With DFT-r2SCAN, we obtain for La₆Ga₂Al (Immm) a resistivity times mean free path along worst axis of 50.6 ×10⁻¹⁶ Ω m² and a spin polarisation of current of 8 %.
With DFT-r2SCAN, we obtain for HfMn2Ga5 (I4/mmm) a magnetisation of 0.58 T and a spin polarisation at Fermi level of -23 %.
With DFT-r2SCAN, we obtain for Ti₆TaFe₅ (Immm) a sizes of spin moments (with spin-orbit coupling, Ta) of 0.45 μB and a net spin moment (with spin-orbit coupling) of 4.05 μB per formula unit.
With DFT-r2SCAN, we obtain for Y₂Ni₅Zn₅ (Pmmm) a mean Bader basin volume (Y) of 15.4 Å³, a mean Bader basin volume (Ni) of 15.1 Å³ and a mean Bader basin volume (Zn) of 14.0 Å³.
With DFT-r2SCAN, we obtain for Ra₂MgRuO₆ (Fm-3m) a largest spin moment within a sphere of 1.03 μB.
Calculations on Y₅Pd₂Ga₄ (Pbam) with DFT-r2SCAN yield a field gradient Vzz (Pd) of 15.3 ×10²¹ V/m², a field gradient's asymmetry (Pd) of 0.49, a quadrupole coupling size (Pd) of 244 MHz and a highest NQR line (Pd) of 70.3 MHz.
With r2SCAN+rVV10, we obtain for La₃AuN (P4/mbm) a field gradient Vzz (N) of -0.27 ×10²¹ V/m², a field gradient's asymmetry (N) of 0.00, a quadrupole coupling size (N) of 0.135 MHz and a highest NQR line (N) of 0.102 MHz.
Calculations on Sr₂AgCl₆ (P2₁/c) with r2SCAN+rVV10 yield an other spins edge below the valence band top of 0.17 eV and an other spins edge above the conduction band bottom of 4.48 eV.